First-principles data

Compound & Symmetry & Method & Result \\
\hline
monoclinic Mg2Fe7O12 (magnesium iron oxide) & C2/c & r²SCAN+U & magnetization 0.21 T \\
cubic intermetallic TaMnIrAl & F-43m & r²SCAN & electron occupation of the 3p subshell per aluminum atom 2.4; centre of gravity of the occupied Al 3p states with respect to the top of the valence band -4.06 eV \\
orthorhombic ThFe5P3 (thorium iron phosphide) & Pnma & r²SCAN & electron occupation of the 3p subshell per phosphorus atom 3.8; centroid of the occupied P 3p PDOS (EF = 0) -4.90 eV \\
Ba6NiPd & P-31c & r²SCAN & DOS at the Fermi level 0.63 per eV per atom \\
monoclinic Ca2Fe2P2N & C2/m & r²SCAN & net magnetic moment μ 0.00 μB per atom \\
SrCu3Si & P4/nmm & r²SCAN & reflectance at 450 nm 53 %; reflectance at 550 nm 60 %; reflectance at 633 nm 61 %; reflectance at 650 nm 60 % \\
CsRb2KI4 & P2/m & r²SCAN shifted to the HSE06 gap+SOC & long-wavelength refractive index 1.70; optical dielectric constant 2.91; refractive index n (λ = 589 nm) 1.74; double refraction at long wavelengths 0.002; birefringence (λ = 589 nm) 0.002; Abbe number Vd 26 \\
triclinic Ag2PbNpBr8 (silver lead neptunium bromide) & P-1 & r²SCAN+rVV10 & me* (13° from a*) 9.7 m_0; electron effective mass at 22° from the b axis 30 m_0 \\
Mn3SnN antiperovskite & - & r²SCAN & reflectance at 450 nm 41 %; reflectance at 550 nm 50 %; reflectance at 633 nm 55 %; reflectance at 650 nm 55 % \\
tetragonal BaCoIrP2 (barium cobalt iridium phosphide) & I-4m2 & r²SCAN & interband part of Im ε(ω) at a photon energy of 0.5 eV 18; interband part of Im ε(ω) at a photon energy of 0.75 eV 14; interband part of Im ε(ω) at a photon energy of 1 eV 17; interband part of Im ε(ω) at a photon energy of 1.25 eV 20; interband part of Im ε(ω) at a photon energy of 1.5 eV 18; interband part of Im ε(ω) at a photon energy of 2 eV 11 \\
hexagonal V6Zn2C (vanadium zinc carbide) & P-62m & r²SCAN & average Bader volume per V atom 11.5 Å3; average Bader volume per Zn atom 16.4 Å3; average Bader volume per C atom 10.4 Å3 \\
orthorhombic ZnCr2O(PO4)2 & Pnma & r²SCAN+U & average Bader volume per Zn atom 10.4 Å3; average Bader volume per Cr atom 7.8 Å3; average Bader volume per P atom 2.7 Å3; average Bader volume per O atom 13.7 Å3 \\